First-principles data

Task: estimate the optB88-vdW result for CaAgAl4Ge2 (space group R-3m) (remark: doubtful: it includes the strain energy of another functional's geometry).
Answer: formation energy per atom -0.32 eV/atom

Q: What does r²SCAN+SOC give for TlKI2 (space group R3m)?
A: The formation energy per atom is -1.27 eV/atom.

Q: What does DFT (PBEsol) give for AlSr2GeP (space group P21/m)?
A: The formation energy per atom is -0.77 eV/atom.

Task: estimate the HSE06 hybrid DFT result for ZnPdSrBa (space group R3m).
Answer: formation energy per atom -0.51 eV/atom

Q: What does r2SCAN meta-GGA give for tetragonal cadmium diphosphide?
A: The formation energy per atom is -0.20 eV/atom.

Task: estimate the PET-OMat-S (machine-learned potential) result for InAgRh2 (space group P4/mmm).
Answer: formation energy per atom -0.04 eV/atom

Task: estimate the r2SCAN meta-GGA result for Nb2TaZrN4 (space group P4mm).
Answer: formation energy per atom -1.30 eV/atom

Task: estimate the MACE-MPA-0+D3(BJ) (machine-learned potential) result for tetragonal YNbO4 (space group I41/a).
Answer: formation energy per atom -3.31 eV/atom

Task: estimate the r²SCAN+rVV10 result for Ba4SiGeO8 (space group Pmn21).
Answer: formation energy per atom -3.05 eV/atom

Task: estimate the r2SCAN meta-GGA result for Co2ZrSi2 (space group I4/mmm).
Answer: formation energy per atom -0.76 eV/atom

Q: What does r2SCAN meta-GGA give for AgReF6 (space group R-3)?
A: The formation energy per atom is -2.08 eV/atom.

Q: What does AM05 give for HfPd6In (space group P4/mmm)?
A: The formation energy per atom is -0.72 eV/atom.

Task: estimate the DFT-LDA result for Nb2TiC2 (space group R-3m) (remark: doubtful: it includes the strain energy of another functional's geometry).
Answer: formation energy per atom -0.75 eV/atom

Task: estimate the SevenNet-0 (machine-learned potential) result for SrBaCsO6I (space group R3).
Answer: formation energy per atom -1.72 eV/atom

Task: estimate the RPA@r²SCAN result for LiNaO2 (space group P-6m2).
Answer: formation energy per atom -1.25 eV/atom

Task: estimate the DFT-LDA result for cesium azide (CsN3) (space group P4/mmm).
Answer: formation energy per atom -0.39 eV/atom
Measurements on CsN3 (I4/mcm) find a formation enthalpy of -4.7 kcal/mol (298 K).